First-principles data

Task: estimate the r²SCAN+U result for Nd2CuGe2O8 in Cm (remark: 4f levels left out).
Answer: calculated energy band gap 2.32 eV